{"formula": "a regular O atom (as a self-trapping site) near the interface of amorphous HfO2 on amorphous In3GaZn2O8", "case": "6.2 Å into the amorphous HfO2 from interface 2, at a site bonded to 2 Hf", "xc": "TASK", "remark": "one site in one model; shallow levels aren't counted", "stable charge across the gap of amorphous In3GaZn2O8 [e]": 0.00}
{"formula": "interstitial hydrogen near the interface between amorphous Al2O3 and the underlying amorphous In3GaZn2O8", "case": "amorphous Al2O3 layer, 0.5 Å away from interface 2, bonded to 1 oxygen when the charge is +1, and to 1 indium and 1 zinc when it is -1", "xc": "r2SCAN", "remark": "one site in one model; shallow levels aren't counted; its depth differs with its charge", "stable charge across the gap of amorphous In3GaZn2O8 [e]": 1}